First-principles data

## orthorhombic In$_{3}$Zr$_{3}$Mg$_{2}$ [C222, #21]
DFT-LDA results
remark: doubtful: it includes the strain energy of another functional's geometry
ΔH$_{f}$: -0.12 eV atom⁻¹

## rhombohedral AlCo$_{3}$Zr$_{2}$ [R-3m, #166]
TPSS results
electronic density of states near the Fermi level (within about 0.2 eV): 0.843 states/eV per atom

## Zn2Hg2SeS2Te [Pm]
r²SCAN results
ΔH$_{f}$: -0.46 eV atom⁻¹

## orthorhombic GaGe [Cmc2$_{1}$, #36]
DFT-LDA results
electronic density of states near the Fermi level (within about 0.2 eV): 0.166 states/eV per atom
mean magnitude of the group velocity on the Fermi surface: 10.46 10⁵ m/s

## tetragonal AlRu$_{2}$YSi [I4mm, #107]
GGA-PBEsol results
elastic stiffness c33: 193.2 GPa
elastic stiffness c44: 25.73 GPa
free-carrier plasma energy averaged over all directions: 2.184 eV
ab-plane unscreened plasma frequency: 2.512 eV
Drude ħω_p (c-axis component): 1.301 eV
direction-averaged resistivity scaling figure of merit (ρ$_{0λ}$): 40.67 10⁻¹⁶ Ω m²

## trigonal ordered Si$_{0.5}$Sn$_{0.5}$ [P3m1, #156]
GGA-PBEsol results
ΔH$_{f}$: 0.14 eV atom⁻¹

## orthorhombic AlZn$_{2}$SrSi [Imm2, #44], lattice parameters set to CaZn$_{2}$AlSi values
optB86b-vdW results
electronic density of states near the Fermi level (within about 0.2 eV): 0.199 states/eV per atom

## tetragonal PdPtCo$_{2}$ [P4/mmm, #123]
GGA-PBEsol results
speed of sound (longitudinal, polycrystalline): 5.330 km/s
shear sound speed (polycrystalline): 2.899 km/s
Debye temperature from elastic constants: 411.4 K

## monoclinic PtZr$_{2}$HfS$_{8}$ [C2/m, #12]
GGA-PBEsol results
average volume per atom: 21.3 Å³/atom

## ZrIr2Zn [P4/mmm], -0.75% biaxial strain in the (110) plane
GGA-PBEsol results
computed bandgap energy: 0.00 eV

## tetragonal Mo$_{2}$Nb [P4/nmm, #129]
PET-MAD-S 1.6 (machine-learned potential) results
softest optical mode frequency at q = 0 (negative if unstable): 84.10 1/cm

## Zn2SiO4 [I-42d], at 9 GPa
DD-r2SCANH results
computed E$_{g}$ (direct): 6.746 eV
measured: Zn2SiO4 (willemite, R-3) at ambient pressure: band gap 5.4 eV